Simulation summary

r2SCAN run on Zr4PtGa3 in Pmm2 finished: average net Bader charge per Zr atom = 1.47 e, average net Bader charge per Pt atom = -2.12 e, average net Bader charge per Ga atom = -1.26 e
r2SCAN run on Hg3Tl2F8 in C2/m finished: electron effective mass = 0.69 m0
r2SCAN run on Rh5Sc2B4 in Fmmm finished: enthalpy of formation = -0.71 eV/atom
r2SCAN run on InCuZr4C2 in P-6m2 finished: Zr 4d partial density of states at the Fermi level per eV per Zr atom = 0.83, Cu 3d partial density of states at the Fermi level per eV per Cu atom = 0.14, In 5s partial density of states at the Fermi level per eV per In atom = 0.030, In 5p partial density of states at the Fermi level per eV per In atom = 0.20, C 2p partial density of states at the Fermi level per eV per C atom = 0.12
r2SCAN+rVV10 run on Bi5Sn2Sr4 in P2/m finished: worst-axis ρ_0λ = 25.6 ×10⁻¹⁶ Ω m²
r2SCAN run on Ti2NbZn3 in P4/mmm finished: elastic stiffness constant C11 = 224 GPa, elastic stiffness constant C12 = 63.4 GPa, elastic stiffness constant C13 = 102 GPa, elastic stiffness constant C33 = 176 GPa, elastic stiffness constant C44 = 117 GPa, elastic stiffness constant C66 = 44.8 GPa
r2SCAN+rVV10 run on MgRb4Br6 in R-3c finished: electron effective mass in the ab plane = 0.38 m0, effective electron mass in the c direction = 0.36 m0
r2SCAN+rVV10 run on C10H12N2O5 in P21 finished: ⟨V_Bader⟩(C) = 6.9 Å³, ⟨V_Bader⟩(H) = 4.9 Å³, ⟨V_Bader⟩(O) = 15.9 Å³, ⟨V_Bader⟩(N) = 12.5 Å³
r2SCAN+rVV10 run on SnSbSe3 in R3m finished: electron occupation of the 5s subshell per tin atom = 1.6, occupied Sn 5s band center relative to the Fermi level = -6.57 eV, electron occupation of the 5p subshell per tin atom = 1.9, electron occupation of the 5s subshell per antimony atom = 1.9, occupied Sb 5s band center relative to the Fermi level = -8.80 eV, electron occupation of the 5p subshell per antimony atom = 2.5
r2SCAN run on SrGaF5 in I4/m finished: electron effective mass m_n* (density of states) = 0.55 m0, CB effective density of states at 300 K = 1e+19 cm⁻³, energy separation to the next conduction band = 1.10 eV, hole mass = 15 m0, DOS effective mass m*_DOS (holes) = 12 m0, N_V (300 K) = 1e+21 cm⁻³
r2SCAN run on ULi6O6 in R-3m finished: electric field gradient V_zz at O = 1.08 ×10²¹ V/m², EFG asymmetry (O) = 0.91, magnitude of the O quadrupole coupling constant = 0.668 MHz, highest nuclear quadrupole resonance frequency of oxygen = 0.179 MHz
r2SCAN+rVV10 run on SrTl3Cs3I8 in R-3m finished: enthalpy of formation = -1.36 eV/atom
HSE06 run on NpNi2Na2Se4 in P-1 finished: computed bandgap = 1.30 eV
r2SCAN run on AuBaF6 in P-1 finished: enthalpy of formation = -2.31 eV/atom
r2SCAN run on PdNbS2 in P63/mmc finished: worst-axis ρ_0λ = 37.7 ×10⁻¹⁶ Ω m²
r2SCAN run on Li2PbO6H6 in P21/c finished: electron effective mass m_n* (density of states) = 0.64 m0, CB effective density of states at 300 K = 1.3e+19 cm⁻³, energy separation to the next conduction band = 0.68 eV, hole mass = 11 m0, DOS effective mass m*_DOS (holes) = 18 m0, N_V (300 K) = 1.9e+21 cm⁻³